Simulation summary

r²SCAN gives the (010) facet of Na$_2$CuF$_4$ in P2$_1$/c (13.8 Å film) an EA of 3.8 eV.
r2SCAN+rVV10 gives a nanosheet of HfZrSSe$_3$ in Cm (1 layer) an EA of 5.2 eV.
r²SCAN gives the (001) facet of pyroxene-type FeGeO$_3$ (5.0 Å film) an EA of 4.0 eV.
HISS+SOC gives the (100) surface of CdHg2STe2 in Imm2 (4.5 Å film) an EA of 3.8 eV.